Simulation summary

* C dangling bond (three Si back bonds) near the interface of SiO₂ with the polar faces of 4H-SiC, 0.8 Å into the 4H-SiC from interface 2, the C face, (000-1), of 4H-SiC against SiO2, total charge 0, reaction: C-H + H2O → C-OH + H2: HISS (remark: one path at one site in one model; an end point may not be fully relaxed; more than one step, with one saddle converged; the path dips below its end; not checked against measurements) Ea,rev 2.22 eV
* glassy InGaZnO₄, O atom (neighbours Zn at 1.92 Å (which has 4 O), Zn at 2.03 Å (4 O), In at 2.17 Å (6 O), In at 2.23 Å (6 O); 2.58 Å from the defect) at an O vacancy holding one H (charge +1; as H on metal; the missing O was bonded to 1 Ga and 2 Zn; nearest metals Ga at 1.7 Å, Zn at 2.2 Å, Zn at 2.3 Å, Ga at 3.2 Å and Ga at 3.4 Å): LAK on r2SCAN geometries (remark: such values missed their lab check; a learned potential made the glass) NQCC C_Q for ¹⁷O 2.32 MHz, EFG asymmetry parameter η 0.22
* hydroxylated monoclinic ZrO2(-111), with 4.5 bridging OH per nm², C atom (bonded to 3 H and C; one of 2 alike) of intact adsorbed iPrOH, coverage 0.75 per nm²: PBEsol ΔSCF on r2SCAN+rVV10 geometries (remark: not checked against measurements; a bond of the surface opens) core-level C 1s binding-energy shift (relative to C bonded to 3 H and C in gaseous iPrOH) -0.95 eV
* ruthenium (Ru) (P6₃/mmc), unsupported (112̄0) film with a thickness of 0.41 nm, made, conduction along [0001] at 300 K, 3 atomic planes thick: PBEsol + non-self-consistent spin-orbit coupling on rescaled r2SCAN geometries (remark: not checked against measurements; functionals differ widely on its moments) Sharvin conductance per unit width with EF shifted by -0.2 eV 6.38 G₀/nm, Sharvin conductance per unit width with EF shifted by -0.1 eV 6.48 G₀/nm, Sharvin conductance per unit width with EF shifted by +0.1 eV 6.63 G₀/nm, Sharvin conductance per unit width with EF shifted by +0.2 eV 8.21 G₀/nm
* Si(111) with all top-layer Si atoms singly H-terminated, reaction Si-H* + Si2Cl6 → Si-Si(SiCl3)Cl2* + HCl (ligand exchange on a hydrogen-ended surface; SiCl3 = trichlorosilyl), simulation box cross-sectional area: 1.15 nm2: r2SCAN+rVV10 (remark: not checked against measurements) reactant adsorption energy (negative if bound) -0.34 eV, energy of the separated products relative to the separated reactants 0.55 eV, reaction energy from isolated reactants to adsorbed products (before desorption) 0.35 eV, desorption energy of the gaseous byproduct 0.20 eV
* Hf₀.₅Zr₀.₅O₂ (polar orthorhombic Pca2₁) doped with Zn on 3.12% of the cation sublattice and charge-balanced by vacancies on 1.56% of O sites, (111) thin film under 0% epitaxial strain, equal biaxial, one Zr₁₆Hf₁₅ZnO₆₃ SQS supercell, single-domain, Cartesian 1 along the longest lattice vector of the polar cell, 3 along +P with fluorite as the zero of polarization: DFT-r2SCAN (remark: not checked against measurements) piezoelectric coefficient e33 -1.25 C/m2, piezoelectric coefficient e31 -1.84 C/m2, piezoelectric coefficient e32 -1.65 C/m2, piezoelectric coefficient e15 -0.27 C/m2, piezoelectric coefficient e24 0.64 C/m2
* a-SiO₂ surface at a coverage of 4.1 OH/nm², band of the O-H stretch of OH bonded to Si (2 modes per cell), computational cell 1.5 nm² in area: DFT-PBEsol (remark: one small patch, and a learned potential made the glass) average length of the stretching bonds 0.970 angstrom
* short-circuited W(110)/Hf₀.₅Zr₀.₅O₂(001)/W(110) capacitor with a polar Pca2_1 film, 8 cation planes thick, ordered alloy, bcc W strained to fit the film, abrupt single-domain model, polarization counted from cubic fluorite, with Ta in place of all the outermost cations and 1/2 O added for each outermost cation at its top interface: r2SCAN+rVV10 (remark: not checked against measurements; such voltages were far off in lab checks, mostly with the wrong sign) top-minus-bottom electron barrier asymmetry at D = 0, expressed as a voltage -0.19 V